Calculated properties

HSE06@PBE gives NbBiLi2O6 in No. 146 (uniaxial strain ∥ [0001]: +1.5%, transverse dimensions constant) a computed smallest direct gap of 3.171 eV. DFT-PBE predicts that KAg2TaS4 in I-42m (remark: without LO-TO splitting) has a highest-frequency Γ mode without LO–TO splitting of 419 cm⁻¹.